W5Si3 (I4/mcm), W5Si3-type structure, in tension along [001], other stresses relaxed
functional: r²SCAN
bond length d of the most stretched W–W pair at a tensile strain of 0%: 2.469 Å
bond length d of the most stretched W–W pair at a tensile strain of 1%: 2.493 Å
bond length d of the most stretched W–W pair at a tensile strain of 2.5%: 2.530 Å
bond length d of the most stretched W–W pair at a tensile strain of 5%: 2.592 Å